Calculated properties

According to SG4, Ir7Pb (#225) has a shear modulus (Hill average) of 178.7 GPa, a Young's modulus (Hill average) of 454.2 GPa, an elastic constant C11 of 511.0 GPa, an elastic constant C12 of 239.8 GPa, an elastic constant C44 of 215.0 GPa and a Poisson's ratio (Hill average) of 0.271.
At the LDA level, C2H9N11O8 (#15) shows a calculated band gap of 2.7 eV.
According to r2SCAN, SiGe (I-4) has a density of 3.919 g/cm³, a mean distance to the nearest neighbour of 2.385 Å, a lattice constant a of 8.771 Å, a lattice constant c of 5.547 Å and a mean distance from the Ge site to its 4 nearest neighbours of 2.420 Å.
At the HSE06 level, V5RuGe2 (#115) (ε_[100] = -2.4%, uniaxial) shows a calculated band gap of 0.0 eV.
According to HSE06+D3(BJ), Hf3SSe3Te2 (#8) (-0.8% (100) biaxial strain) has a calculated smallest direct gap of 0.605 eV.
At the r2SCAN level, 4H-ZnS (P63mc) (+1.8% shear strain between [0001] and [1-100]) shows an electron effective mass of 0.20 m_e. In the lab, unstrained ZnS (phase not stated) shows an electron mass of 0.28 m_e (300 K).
According to MS0, GaAlAsSb (#10) has a volume of 27 Å³/atom.
At the optB86b-vdW+SOC level, dimanganese nitride (#58) shows a density of states within about 0.2 eV of the Fermi level of 0.723 states/eV per atom, a largest spin moment on one atom of 2.103 μB and a largest orbital moment on one atom, in size of 0.012 μB. As measured, Mn2N (orthorhombic, Pbcn) has an ordered moment of 1.6 μB (for Mn, 120 K).